Simulation summary

| compound | space group | case | theory | calculated electronic band gap [eV] |
|---|---|---|---|---|
| GeO4Ti | #65 | - | GW (G0W0@PBE) | 2.85 |
| S3Se5W4 | #8 | - | PBE+D3(BJ) | 0.83 |
| CsLi3S2 | #164 | +2% (0001) biaxial strain | GW (G0W0@LDA) | 4.35 |
| GeO8SiZr2 | #25 | - | DFT-LDA | 1.55 |